Simulation summary

Within rev-vdW-DF2, COOH* → CO₂* + H* on Ru(101̄5) precovered with 8.9 CO/nm² (cell cross-section 1.35 nm^2) (remark: not checked against measurements; the layer rearranges into a higher form than its reference, and a lower one may exist; the search may have missed a lower arrangement of the layer) is found to have a reaction energy (each species adsorbed separately) of -0.17 eV.

The etch step (*Ge)2(*GeH)GeH + F2(g) → (*Ge)2(*GeH)GeF + HF(g) (F2 replacing H) on hydrogen-passivated Ge(100)-2×1 surface with one hydrogen atom on each dimer atom (supercell cross-section 1.28 nm²) was studied in HSE06-D3(BJ)//r2SCAN+rVV10 (remark: its k-points omit Γ, so the gap may be too wide), where its theoretical gap of the thin slab with its surface states (before the step) equals 1.74 eV, its highest occupied level of the slab (before the step, relative to vacuum) equals -5.11 eV, its lowest unoccupied level of the slab (before the step, relative to vacuum) equals -3.36 eV, its theoretical gap of the thin slab with its surface states (after the step, with any gaseous product gone) equals 1.75 eV, its highest occupied level of the slab (after the step, with any gaseous product gone, relative to vacuum) equals -5.42 eV and its lowest unoccupied level of the slab (after the step, with any gaseous product gone, relative to vacuum) equals -3.67 eV.

an excess Re atom in non-crystalline Ti₃₈B₂₅N₃₇ (inserted into the largest voids, then relaxed, average over sites) was studied in RPBE on r2SCAN geometries (remark: not checked against measurements; a learned potential made the glass), where its solution energy (against bulk Re) equals 1.07 eV.

Within r2SCAN, aluminum-doped CdTe (F-43m) with a dopant concentration of 4.5×10²⁰ atoms/cm³ (3.12% of the cadmium replaced) (r2SCAN+rVV10-optimized lattice of the undoped material, ordered uncharged dopants) (remark: the same calculation in HSE06 missed its lab check) is found to have a change from spin-orbit coupling in the optical effective mass (undoped host with as many electrons in rigid bands) of 0.0 %.